| compound | space group | system | theory | remark | ΔE_f [eV] |
|---|---|---|---|---|---|
| Ga4SeS3 | P3m1 | neutral Ga-on-Se antisite, under -0.8% of biaxial strain in the (0001) plane, 32-atom cell, from the pure elements | LDA | doubtful: it includes the strain energy of another functional's geometry | 3.05 |